Relaxed structures from a DFT study of the reaction O-SnMe3* + H2O → O-SnMe2(OH)* + CH4 (co-reactant's ligand exchange; following O-H* + SnMe4 → O-SnMe3* + CH4; the grafted Sn is bonded to one O of the surface) on hydroxylated bixbyite In2O3(111), with 3.4 bridging OH per nm²

They can include metastable forms and reference structures, such as a clean host or a free molecule. Learned potentials proposed many of the starting structures, and made any amorphous part.

A slab (C3H22In48O79Sn), relaxed in r2SCAN+rVV10 with the first 49 atoms held:
153
Lattice="14.3236 0 0 -7.1618 12.4046 0 0 0 27.5" pbc="T T F"
H 4.276 0.312 6.001
H 11.913 3.546 6
H 5.291 8.563 6
H 0.086 6.326 6.257
H -1.729 9.163 6.256
H 1.632 9.319 6.257
O 4.125 0.157 6.938
O 12.12 3.493 6.937
O 5.232 8.755 6.94
O -0.043 6.332 7.211
O 1.694 9.202 7.21
O -1.659 9.272 7.21
O 3.449 5.996 7.622
O -3.696 6.416 7.621
O 0.241 12.394 7.621
O 8.838 3.029 7.812
O 5.363 3.233 7.812
O 7.277 6.14 7.812
O 10.528 0.13 7.859
O 2.008 3.218 7.858
O 8.942 9.052 7.859
In -1.904 5.331 8.169
In 3.492 8.091 8.17
In -1.595 11.385 8.169
In 3.666 1.933 8.328
In 7.031 1.986 8.265
In 10.812 2.209 8.328
In 9.084 5.096 8.264
In 5.364 5.319 8.264
In 7 8.26 8.328
In -0.003 8.269 8.389
In 1.7 5.216 8.525
In -3.497 8.32 8.525
In 1.79 11.269 8.525
In 0.347 2.245 8.673
In -5.394 10.978 8.673
In 5.04 11.583 8.672
O 1.87 0.644 8.817
O 12.826 1.298 8.816
O 6.782 10.46 8.818
O -0.257 4.351 9.133
O 3.517 10.007 9.134
O -3.268 10.448 9.133
O 5.279 0.783 9.196
O 11.002 4.181 9.196
O 5.198 7.437 9.195
O -1.653 7.294 9.305
O 1.667 7.327 9.305
O -0.021 10.185 9.306
O 7.318 2.255 10.324
O 5.456 4.943 10.326
O 8.723 5.212 10.332
O 10.552 1.845 10.525
O 3.477 2.344 10.526
O 7.449 8.216 10.526
O 1.942 4.88 10.688
O -3.908 8.277 10.688
O 1.963 11.642 10.695
O 0.292 2.024 10.846
O -5.561 11.139 10.848
O 5.253 11.645 10.852
In 2.051 0.872 11.174
In 5.406 1.293 11.199
In 12.538 1.348 11.157
In 10.505 4.052 11.205
In 5.566 7.071 11.204
In 6.883 10.186 11.164
In 0.002 4.142 11.312
In -3.58 10.332 11.31
In 3.565 10.325 11.327
In 7.164 4.135 11.367
In 8.761 1.199 11.46
In 3.821 4.219 11.457
In 1.791 6.924 11.456
In 8.904 6.989 11.464
In -2.055 7.394 11.454
In 0.271 10.487 11.461
O -0.291 6.251 11.776
O 1.893 9.014 11.79
O -1.607 9.529 11.762
O -1.932 3.388 11.946
O 5.193 9.039 11.945
O -3.27 12.387 11.948
O 6.875 0.073 12.107
O 10.846 5.932 12.136
O 3.772 6.411 12.12
O 5.607 3.041 12.379
O 8.893 3.321 12.377
O 6.995 6.033 12.381
O 12.656 0.95 13.297
O 1.632 0.976 13.32
O 7.187 10.473 13.308
O 9.142 0.828 13.472
O 0.271 3.945 13.489
O 3.334 4.06 13.459
O 9.023 7.48 13.468
O -3.872 10.188 13.481
O 3.591 10.637 13.525
O 0.362 10.259 13.744
O 1.506 6.954 13.802
O -1.85 7.627 13.807
In -1.755 9.696 13.945
In -0.341 6.032 13.956
In 2.082 9.047 13.999
In -1.684 3.056 14.106
In 5.375 9.414 14.104
In -3.684 12.337 14.108
In 7.143 12.387 14.227
In 7.302 0.019 14.278
In 3.525 6.032 14.317
In -3.662 6.348 14.328
In 10.88 0.169 14.427
In 8.975 2.952 14.445
In 1.895 2.926 14.461
In 5.24 3.152 14.45
In 7.29 6.288 14.455
In 8.762 9.295 14.46
O -2.001 5.053 14.778
O 3.852 8.089 14.758
O -1.792 11.621 14.773
O 7.067 2.11 14.896
O 8.969 5.044 14.891
O 5.492 5.213 14.901
O 3.678 1.831 15.04
O 10.901 2.255 15.051
O 6.929 8.307 15.069
O 0.017 1.945 15.412
O -5.474 11.404 15.377
O 5.474 11.479 15.442
O 2.198 4.762 15.706
O -4.101 8.121 15.7
O 1.937 11.993 15.829
O 1.802 9.467 16.195
H 1.867 10.486 16.199
H -5.411 11.52 16.33
H -0.132 1.989 16.363
H 2.651 9.111 16.493
H 9.012 0.171 16.591
H 2.413 4.704 16.642
H -4.219 7.976 16.643
H 4.83 8.701 17.062
H 11.234 1.283 17.317
Sn 5.437 11.326 17.456
H 0.76 0.078 17.839
C 4.744 9.354 17.934
H 8.04 10.706 18.03
C 11.375 0.557 18.123
C 7.432 11.59 18.231
H 3.714 9.377 18.292
H 10.406 0.184 18.453
H 5.375 8.953 18.727
H 11.86 1.053 18.964
H 7.355 11.705 19.313

A slab (C3H22In48O79Sn), relaxed in r2SCAN+rVV10 with the first 49 atoms held:
153
Lattice="14.3236 0 0 -7.1618 12.4046 0 0 0 27.5" pbc="T T F"
H 4.276 0.312 6.001
H 11.913 3.546 6
H 5.291 8.563 6
H 0.086 6.326 6.257
H -1.729 9.163 6.256
H 1.632 9.319 6.257
O 4.125 0.157 6.938
O 12.12 3.493 6.937
O 5.232 8.755 6.94
O -0.043 6.332 7.211
O 1.694 9.202 7.21
O -1.659 9.272 7.21
O 3.449 5.996 7.622
O -3.696 6.416 7.621
O 0.241 12.394 7.621
O 8.838 3.029 7.812
O 5.363 3.233 7.812
O 7.277 6.14 7.812
O 10.528 0.13 7.859
O 2.008 3.218 7.858
O 8.942 9.052 7.859
In -1.904 5.331 8.169
In 3.492 8.091 8.17
In -1.595 11.385 8.169
In 3.666 1.933 8.328
In 7.031 1.986 8.265
In 10.812 2.209 8.328
In 9.084 5.096 8.264
In 5.364 5.319 8.264
In 7 8.26 8.328
In -0.003 8.269 8.389
In 1.7 5.216 8.525
In -3.497 8.32 8.525
In 1.79 11.269 8.525
In 0.347 2.245 8.673
In -5.394 10.978 8.673
In 5.04 11.583 8.672
O 1.87 0.644 8.817
O 12.826 1.298 8.816
O 6.782 10.46 8.818
O -0.257 4.351 9.133
O 3.517 10.007 9.134
O -3.268 10.448 9.133
O 5.279 0.783 9.196
O 11.002 4.181 9.196
O 5.198 7.437 9.195
O -1.653 7.294 9.305
O 1.667 7.327 9.305
O -0.021 10.185 9.306
O 7.319 2.252 10.325
O 5.456 4.941 10.325
O 8.723 5.212 10.331
O 10.552 1.845 10.524
O 3.477 2.342 10.526
O 7.448 8.217 10.525
O 1.938 4.881 10.688
O -3.908 8.277 10.688
O 1.964 11.64 10.696
O 0.292 2.023 10.845
O -5.561 11.14 10.847
O 5.252 11.647 10.853
In 2.051 0.872 11.176
In 5.407 1.291 11.199
In 12.539 1.348 11.156
In 10.505 4.053 11.205
In 5.562 7.074 11.206
In 6.883 10.188 11.165
In 0.002 4.141 11.312
In -3.582 10.333 11.307
In 3.565 10.322 11.331
In 7.163 4.136 11.366
In 8.763 1.198 11.457
In 3.819 4.219 11.454
In 1.791 6.929 11.46
In 8.902 6.99 11.462
In -2.055 7.393 11.452
In 0.279 10.479 11.463
O -0.29 6.253 11.777
O 1.895 9.014 11.803
O -1.605 9.527 11.757
O -1.932 3.39 11.946
O 5.196 9.045 11.945
O -3.268 12.385 11.951
O 6.874 0.064 12.107
O 10.848 5.933 12.136
O 3.767 6.404 12.112
O 5.607 3.039 12.377
O 8.893 3.324 12.375
O 6.993 6.035 12.379
O 1.633 0.974 13.32
O 12.659 0.954 13.295
O 7.192 10.473 13.311
O 9.145 0.833 13.468
O 0.271 3.944 13.49
O 3.333 4.058 13.457
O 9.024 7.479 13.466
O -3.871 10.187 13.479
O 3.584 10.644 13.531
O 1.497 6.96 13.824
O -1.851 7.629 13.816
O 0.364 10.249 13.758
In -1.76 9.7 13.928
In -0.345 6.027 13.954
In 2.101 9.049 14.033
In -1.684 3.055 14.107
In 5.379 9.421 14.112
In -3.686 12.337 14.111
In 7.143 12.387 14.233
In 7.298 0.028 14.271
In 3.523 6.031 14.317
In -3.664 6.348 14.326
In 10.886 0.172 14.421
In 8.975 2.954 14.443
In 5.238 3.155 14.447
In 1.896 2.924 14.462
In 7.288 6.288 14.453
In 8.766 9.293 14.463
O 3.864 8.082 14.699
O -2.003 5.052 14.778
O -1.791 11.617 14.78
O 7.066 2.115 14.894
O 8.968 5.046 14.895
O 5.492 5.212 14.9
O 3.681 1.831 15.041
O 10.9 2.253 15.053
O 6.938 8.305 15.075
O 0.02 1.943 15.411
O -5.466 11.404 15.379
O 5.472 11.479 15.431
O 2.198 4.758 15.707
O -4.099 8.119 15.711
O 1.892 12.015 15.82
H 1.744 10.564 16.187
O 1.691 9.534 16.251
H -5.403 11.522 16.333
H -0.125 1.971 16.363
H 0.773 9.343 16.468
H 8.992 0.191 16.586
H 2.431 4.694 16.638
H -4.289 7.933 16.634
H 5.534 8.56 17.248
H 3.825 9.03 17.344
H 11.158 1.155 17.361
Sn 5.41 11.228 17.443
H 0.671 0.095 17.828
C 4.816 9.205 17.757
H 8.039 10.732 18.017
C 11.288 0.402 18.143
C 7.39 11.584 18.224
H 10.318 0 18.434
H 4.818 8.994 18.828
H 11.743 0.876 19.014
H 7.316 11.694 19.308

A slab (C3H20In48O78Sn), relaxed in r2SCAN+rVV10 with the first 49 atoms held:
150
Lattice="14.3236 0 0 -7.1618 12.4046 0 0 0 27.5" pbc="T T F"
H 4.276 0.312 6.001
H 11.913 3.546 6
H 5.291 8.563 6
H 0.086 6.326 6.257
H -1.729 9.163 6.256
H 1.632 9.319 6.257
O 4.125 0.157 6.938
O 12.12 3.493 6.937
O 5.232 8.755 6.94
O -0.043 6.332 7.211
O 1.694 9.202 7.21
O -1.659 9.272 7.21
O 3.449 5.996 7.622
O -3.696 6.416 7.621
O 0.241 12.394 7.621
O 8.838 3.029 7.812
O 5.363 3.233 7.812
O 7.277 6.14 7.812
O 10.528 0.13 7.859
O 2.008 3.218 7.858
O 8.942 9.052 7.859
In -1.904 5.331 8.169
In 3.492 8.091 8.17
In -1.595 11.385 8.169
In 3.666 1.933 8.328
In 7.031 1.986 8.265
In 10.812 2.209 8.328
In 9.084 5.096 8.264
In 5.364 5.319 8.264
In 7 8.26 8.328
In -0.003 8.269 8.389
In 1.7 5.216 8.525
In -3.497 8.32 8.525
In 1.79 11.269 8.525
In 0.347 2.245 8.673
In -5.394 10.978 8.673
In 5.04 11.583 8.672
O 1.87 0.644 8.817
O 12.826 1.298 8.816
O 6.782 10.46 8.818
O -0.257 4.351 9.133
O 3.517 10.007 9.134
O -3.268 10.448 9.133
O 5.279 0.783 9.196
O 11.002 4.181 9.196
O 5.198 7.437 9.195
O -1.653 7.294 9.305
O 1.667 7.327 9.305
O -0.021 10.185 9.306
O 7.312 2.246 10.329
O 5.448 4.945 10.329
O 8.718 5.213 10.328
O 10.551 1.845 10.522
O 3.478 2.34 10.527
O 7.447 8.216 10.525
O 1.94 4.88 10.689
O -3.905 8.28 10.691
O 1.958 11.645 10.688
O 0.291 2.022 10.847
O -5.558 11.139 10.846
O 5.259 11.647 10.848
In 2.052 0.871 11.177
In 5.414 1.28 11.207
In 12.535 1.348 11.163
In 10.502 4.053 11.206
In 5.561 7.074 11.207
In 6.887 10.185 11.165
In 0 4.138 11.313
In -3.578 10.334 11.313
In 3.57 10.333 11.31
In 7.159 4.136 11.367
In 8.761 1.2 11.459
In 3.818 4.214 11.461
In 1.784 6.922 11.451
In 8.901 6.989 11.463
In -2.058 7.394 11.457
In 0.268 10.49 11.455
O -0.294 6.25 11.776
O 1.883 9.02 11.77
O -1.599 9.531 11.777
O -1.935 3.391 11.946
O 5.191 9.041 11.95
O -3.267 12.385 11.952
O 6.878 0.047 12.134
O 10.84 5.935 12.135
O 3.761 6.423 12.13
O 5.601 3.039 12.377
O 8.888 3.332 12.375
O 6.991 6.035 12.378
O 1.634 0.97 13.322
O 12.646 0.95 13.301
O 7.194 10.477 13.301
O 9.145 0.849 13.457
O 0.266 3.944 13.492
O 3.325 4.065 13.462
O 9.016 7.485 13.466
O -3.872 10.193 13.486
O 3.58 10.654 13.484
O 1.491 6.971 13.81
O -1.861 7.624 13.81
O 0.38 10.208 13.824
In 2.109 9.07 13.946
In -0.35 6.029 13.955
In -1.761 9.691 13.957
In -1.692 3.053 14.108
In 5.364 9.44 14.111
In -3.678 12.338 14.115
In 7.134 12.388 14.229
In 7.341 0.006 14.327
In 3.502 6.044 14.323
In 10.65 6.347 14.329
In 10.856 0.166 14.445
In 8.97 2.952 14.446
In 5.237 3.159 14.449
In 1.891 2.922 14.462
In 7.281 6.293 14.451
In 8.753 9.301 14.456
O -2.008 5.053 14.776
O 3.795 8.134 14.77
O -1.779 11.617 14.772
O 7.061 2.119 14.895
O 8.957 5.05 14.894
O 5.471 5.232 14.894
O 3.678 1.835 15.041
O 10.896 2.264 15.053
O 6.909 8.309 15.059
O 0.014 1.935 15.41
O -5.484 11.404 15.388
O 5.458 11.431 15.405
O 2.181 4.773 15.701
O -4.116 8.127 15.7
O 1.941 11.961 15.743
H -5.43 11.478 16.346
H -0.144 1.948 16.36
H 2.385 4.724 16.639
H -4.235 7.989 16.643
H 1.865 12.384 16.604
H 3.889 8.94 17.017
H 11.711 1.387 17.264
H 7.534 9.637 17.352
Sn 5.323 11.182 17.415
H 2.787 10.243 17.51
C 3.747 9.771 17.712
C 12.115 0.788 18.086
C 7.206 10.385 18.076
H -6.364 11.162 18.205
H 13.039 1.244 18.446
H 3.777 9.403 18.738
H 11.396 0.791 18.907
H 7.061 9.893 19.039

A slab (C2H18In48O79Sn), relaxed in r2SCAN+rVV10 with the first 49 atoms held:
148
Lattice="14.3236 0 0 -7.1618 12.4046 0 0 0 27.5" pbc="T T F"
H 4.276 0.312 6.001
H 11.913 3.546 6
H 5.291 8.563 6
H 0.086 6.326 6.257
H -1.729 9.163 6.256
H 1.632 9.319 6.257
O 4.125 0.157 6.938
O 12.12 3.493 6.937
O 5.232 8.755 6.94
O -0.043 6.332 7.211
O 1.694 9.202 7.21
O -1.659 9.272 7.21
O 3.449 5.996 7.622
O -3.696 6.416 7.621
O 0.241 12.394 7.621
O 8.838 3.029 7.812
O 5.363 3.233 7.812
O 7.277 6.14 7.812
O 10.528 0.13 7.859
O 2.008 3.218 7.858
O 8.942 9.052 7.859
In -1.904 5.331 8.169
In 3.492 8.091 8.17
In -1.595 11.385 8.169
In 3.666 1.933 8.328
In 7.031 1.986 8.265
In 10.812 2.209 8.328
In 9.084 5.096 8.264
In 5.364 5.319 8.264
In 7 8.26 8.328
In -0.003 8.269 8.389
In 1.7 5.216 8.525
In -3.497 8.32 8.525
In 1.79 11.269 8.525
In 0.347 2.245 8.673
In -5.394 10.978 8.673
In 5.04 11.583 8.672
O 1.87 0.644 8.817
O 12.826 1.298 8.816
O 6.782 10.46 8.818
O -0.257 4.351 9.133
O 3.517 10.007 9.134
O -3.268 10.448 9.133
O 5.279 0.783 9.196
O 11.002 4.181 9.196
O 5.198 7.437 9.195
O -1.653 7.294 9.305
O 1.667 7.327 9.305
O -0.021 10.185 9.306
O 7.326 2.226 10.341
O 5.451 4.94 10.329
O 8.726 5.189 10.342
O 3.476 2.354 10.522
O 7.452 8.198 10.517
O 10.544 1.834 10.551
O 1.942 4.889 10.685
O -3.9 8.278 10.695
O 1.954 11.654 10.707
O 0.3 2.028 10.839
O -5.55 11.14 10.832
O 5.258 11.647 10.839
In 6.889 10.173 11.146
In 2.057 0.87 11.169
In 5.387 1.308 11.19
In 12.55 1.351 11.152
In 10.5 4.036 11.212
In 5.568 7.068 11.208
In 0.003 4.147 11.306
In -3.577 10.341 11.317
In 3.572 10.333 11.312
In 7.163 4.118 11.368
In 0.264 10.482 11.441
In 8.772 1.183 11.537
In 3.813 4.229 11.464
In 1.781 6.931 11.452
In 8.906 6.981 11.472
In -2.061 7.39 11.46
O -0.291 6.26 11.771
O 1.857 9.034 11.779
O -1.59 9.539 11.79
O -1.925 3.399 11.93
O 5.181 9.034 11.937
O -3.264 12.394 11.963
O 6.857 0.054 12.088
O 10.836 5.921 12.138
O 3.759 6.432 12.127
O 5.597 3.042 12.386
O 8.889 3.255 12.396
O 6.999 6.018 12.377
O 7.222 10.438 13.235
O 1.64 0.986 13.299
O 12.683 0.963 13.274
O 0.276 3.967 13.475
O 3.313 4.087 13.464
O 9.022 7.483 13.475
O -3.872 10.191 13.475
O 3.567 10.67 13.464
O 9.06 0.735 13.652
O 1.488 7.003 13.804
O -1.857 7.622 13.793
In 2.103 9.103 13.948
O 0.367 10.267 13.909
In -0.339 6.041 13.957
In -1.79 9.679 13.972
In -1.665 3.073 14.095
In 5.381 9.447 14.104
In -3.75 12.333 14.148
In 7.116 0.079 14.206
In 7.177 12.354 14.19
In 3.492 6.075 14.328
In 10.653 6.345 14.335
In 10.962 0.179 14.424
In 1.877 2.934 14.469
In 8.95 2.955 14.481
In 5.191 3.199 14.453
In 7.279 6.302 14.453
In 8.749 9.31 14.466
O -1.994 5.07 14.779
O 3.789 8.163 14.768
O -1.853 11.611 14.793
O 7.01 2.136 14.896
O 8.945 5.045 14.89
O 5.456 5.257 14.893
O 3.66 1.849 15.032
O 10.898 2.307 14.965
O 6.911 8.301 15.054
O 5.571 11.381 15.276
O 0.018 1.952 15.373
O -5.506 11.377 15.368
O 2.163 4.801 15.687
O -4.08 8.13 15.678
H -0.1 1.93 16.33
H -5.854 11.348 16.301
O 3.236 11.964 16.41
H 2.313 4.779 16.636
H -4.109 8.055 16.635
H 9.989 0.286 16.891
H 4.255 8.918 17.13
Sn 5.283 11.378 17.283
H 12.229 1.665 17.392
O 7.308 10.951 17.546
H 7.417 9.995 17.577
C 4.436 9.56 17.995
C 12.591 0.935 18.119
H 13.627 1.128 18.402
H 3.489 9.769 18.489
H 5.119 9.067 18.683
H 11.973 1.013 19.013

A slab (C2H18In48O79Sn), relaxed in r2SCAN+rVV10 with the first 49 atoms held:
148
Lattice="14.3236 0 0 -7.1618 12.4046 0 0 0 27.5" pbc="T T F"
H 4.276 0.312 6.001
H 11.913 3.546 6
H 5.291 8.563 6
H 0.086 6.326 6.257
H -1.729 9.163 6.256
H 1.632 9.319 6.257
O 4.125 0.157 6.938
O 12.12 3.493 6.937
O 5.232 8.755 6.94
O -0.043 6.332 7.211
O 1.694 9.202 7.21
O -1.659 9.272 7.21
O 3.449 5.996 7.622
O -3.696 6.416 7.621
O 0.241 12.394 7.621
O 8.838 3.029 7.812
O 5.363 3.233 7.812
O 7.277 6.14 7.812
O 10.528 0.13 7.859
O 2.008 3.218 7.858
O 8.942 9.052 7.859
In -1.904 5.331 8.169
In 3.492 8.091 8.17
In -1.595 11.385 8.169
In 3.666 1.933 8.328
In 7.031 1.986 8.265
In 10.812 2.209 8.328
In 9.084 5.096 8.264
In 5.364 5.319 8.264
In 7 8.26 8.328
In -0.003 8.269 8.389
In 1.7 5.216 8.525
In -3.497 8.32 8.525
In 1.79 11.269 8.525
In 0.347 2.245 8.673
In -5.394 10.978 8.673
In 5.04 11.583 8.672
O 1.87 0.644 8.817
O 12.826 1.298 8.816
O 6.782 10.46 8.818
O -0.257 4.351 9.133
O 3.517 10.007 9.134
O -3.268 10.448 9.133
O 5.279 0.783 9.196
O 11.002 4.181 9.196
O 5.198 7.437 9.195
O -1.653 7.294 9.305
O 1.667 7.327 9.305
O -0.021 10.185 9.306
O 7.324 2.229 10.339
O 5.448 4.94 10.33
O 8.725 5.189 10.342
O 10.541 1.834 10.548
O 3.478 2.355 10.52
O 7.453 8.201 10.518
O 1.94 4.889 10.687
O -3.899 8.276 10.694
O 1.956 11.651 10.708
O 0.299 2.031 10.836
O -5.552 11.139 10.834
O 5.258 11.648 10.839
In 12.548 1.356 11.146
In 2.059 0.87 11.162
In 5.385 1.31 11.188
In 10.498 4.038 11.211
In 5.566 7.07 11.21
In 6.888 10.175 11.156
In 0.002 4.144 11.31
In -3.578 10.337 11.316
In 3.578 10.326 11.308
In 7.161 4.119 11.369
In 0.267 10.48 11.439
In 8.769 1.183 11.53
In 3.811 4.23 11.468
In 1.78 6.931 11.457
In 8.905 6.983 11.473
In -2.061 7.388 11.461
O -0.291 6.256 11.775
O 1.861 9.034 11.783
O -1.588 9.536 11.788
O -1.928 3.403 11.931
O 5.186 9.033 11.945
O -3.26 12.389 11.958
O 6.856 0.055 12.081
O 10.831 5.922 12.139
O 3.758 6.433 12.13
O 5.597 3.041 12.389
O 8.888 3.255 12.396
O 6.998 6.018 12.376
O 1.651 0.996 13.281
O 12.679 0.975 13.263
O 7.209 10.452 13.252
O 0.269 3.959 13.486
O 3.309 4.088 13.468
O 9.018 7.483 13.476
O -3.874 10.18 13.47
O 3.582 10.668 13.458
O 9.052 0.736 13.646
O 1.485 7.005 13.807
O -1.858 7.619 13.794
O 0.367 10.268 13.906
In -0.341 6.037 13.96
In 2.105 9.107 13.954
In -1.789 9.677 13.967
In -1.67 3.069 14.103
In 5.378 9.461 14.125
In -3.75 12.332 14.136
In 7.108 0.081 14.197
In -7.14 12.378 14.184
In 3.491 6.08 14.332
In 10.649 6.345 14.336
In 10.956 0.179 14.396
In 1.877 2.933 14.479
In 8.946 2.954 14.481
In 5.185 3.2 14.455
In 7.275 6.305 14.451
In 8.749 9.309 14.476
O -2.001 5.066 14.781
O 3.786 8.17 14.777
O -1.856 11.61 14.789
O 7.007 2.134 14.9
O 8.941 5.043 14.891
O 5.456 5.258 14.894
O 3.663 1.845 15.037
O 10.892 2.29 14.973
O 6.908 8.305 15.048
O -5.47 11.381 15.347
O 5.576 11.448 15.301
O 0.04 1.935 15.378
O 2.171 4.807 15.689
O -4.082 8.123 15.682
H 0.013 1.69 16.314
H -5.806 11.555 16.265
O 3.18 11.816 16.339
H 2.297 4.799 16.642
H -4.141 8.031 16.637
H 9.796 0.031 16.832
H 4.277 9.124 17.349
Sn 5.225 11.617 17.288
O 7.298 12.006 17.396
H 11.756 1.816 17.494
H 5.982 9.116 17.841
C 5.023 9.615 17.976
C 11.914 1.062 18.269
H -6.725 12.224 18.283
H 10.995 0.96 18.848
H 12.723 1.374 18.928
H 4.718 9.57 19.02

A slab (C2H18In48O79Sn), relaxed in r2SCAN+rVV10 with the first 49 atoms held:
148
Lattice="14.3236 0 0 -7.1618 12.4046 0 0 0 27.5" pbc="T T F"
H 4.276 0.312 6.001
H 11.913 3.546 6
H 5.291 8.563 6
H 0.086 6.326 6.257
H -1.729 9.163 6.256
H 1.632 9.319 6.257
O 4.125 0.157 6.938
O 12.12 3.493 6.937
O 5.232 8.755 6.94
O -0.043 6.332 7.211
O 1.694 9.202 7.21
O -1.659 9.272 7.21
O 3.449 5.996 7.622
O -3.696 6.416 7.621
O 0.241 12.394 7.621
O 8.838 3.029 7.812
O 5.363 3.233 7.812
O 7.277 6.14 7.812
O 10.528 0.13 7.859
O 2.008 3.218 7.858
O 8.942 9.052 7.859
In -1.904 5.331 8.169
In 3.492 8.091 8.17
In -1.595 11.385 8.169
In 3.666 1.933 8.328
In 7.031 1.986 8.265
In 10.812 2.209 8.328
In 9.084 5.096 8.264
In 5.364 5.319 8.264
In 7 8.26 8.328
In -0.003 8.269 8.389
In 1.7 5.216 8.525
In -3.497 8.32 8.525
In 1.79 11.269 8.525
In 0.347 2.245 8.673
In -5.394 10.978 8.673
In 5.04 11.583 8.672
O 1.87 0.644 8.817
O 12.826 1.298 8.816
O 6.782 10.46 8.818
O -0.257 4.351 9.133
O 3.517 10.007 9.134
O -3.268 10.448 9.133
O 5.279 0.783 9.196
O 11.002 4.181 9.196
O 5.198 7.437 9.195
O -1.653 7.294 9.305
O 1.667 7.327 9.305
O -0.021 10.185 9.306
O 7.314 2.247 10.329
O 5.449 4.945 10.329
O 8.719 5.215 10.33
O 10.552 1.845 10.523
O 3.479 2.341 10.526
O 7.447 8.213 10.523
O 1.941 4.88 10.689
O -3.906 8.283 10.693
O 1.956 11.646 10.687
O 0.292 2.02 10.848
O -5.557 11.138 10.846
O 5.257 11.646 10.846
In 2.056 0.87 11.179
In 5.416 1.281 11.208
In 12.535 1.347 11.166
In 10.504 4.055 11.207
In 5.56 7.066 11.204
In 6.884 10.183 11.153
In 0 4.136 11.314
In -3.575 10.339 11.314
In 3.565 10.336 11.306
In 7.162 4.135 11.368
In 8.762 1.201 11.463
In 3.818 4.213 11.461
In 1.783 6.921 11.451
In 8.902 6.992 11.467
In -2.058 7.395 11.458
In 0.267 10.49 11.455
O -0.294 6.25 11.776
O 1.882 9.019 11.769
O -1.598 9.53 11.777
O -1.935 3.39 11.949
O 5.182 9.034 11.934
O -3.263 12.388 11.956
O 6.882 0.049 12.136
O 10.834 5.939 12.14
O 3.76 6.422 12.132
O 5.603 3.041 12.377
O 8.891 3.331 12.377
O 6.99 6.035 12.382
O 12.651 0.945 13.304
O 1.644 0.96 13.323
O 7.176 10.459 13.287
O 9.148 0.846 13.462
O 0.269 3.945 13.49
O 3.326 4.065 13.462
O 8.999 7.494 13.473
O -3.865 10.201 13.485
O 3.579 10.654 13.48
O 1.492 6.971 13.811
O -1.861 7.624 13.809
O 0.381 10.208 13.822
In 2.108 9.07 13.944
In -0.351 6.027 13.955
In -1.76 9.691 13.959
In -1.687 3.049 14.115
In 5.356 9.433 14.078
In -3.673 12.338 14.132
In 7.144 12.378 14.221
In 7.344 0.005 14.328
In 3.5 6.042 14.323
In 10.649 6.354 14.335
In 8.977 2.952 14.449
In 5.242 3.161 14.45
In 10.856 0.166 14.457
In 1.893 2.919 14.462
In 7.284 6.291 14.455
In 8.759 9.318 14.457
O -2.009 5.053 14.774
O 3.798 8.137 14.772
O -1.773 11.617 14.775
O 7.066 2.121 14.894
O 8.96 5.051 14.891
O 5.472 5.235 14.897
O 3.684 1.84 15.039
O 10.9 2.261 15.057
O 6.899 8.31 15.091
O 0.022 1.939 15.4
O -5.511 11.389 15.382
O 5.449 11.437 15.399
O 2.182 4.772 15.701
O -4.12 8.131 15.69
O 1.942 11.941 15.75
H -5.662 11.243 16.33
H -0.103 1.938 16.355
H 2.387 4.719 16.639
H -4.209 8.041 16.643
H 1.854 12.372 16.606
H 7.141 9.161 16.747
H 3.983 8.836 17.096
O 7.276 9.928 17.349
Sn 5.579 10.952 17.348
H 2.994 10.247 17.532
C 3.909 9.699 17.76
H 12.598 1.177 17.901
H -0.085 0.571 18.287
C 13.169 0.373 18.367
H 3.92 9.386 18.803
H 12.903 0.314 19.421
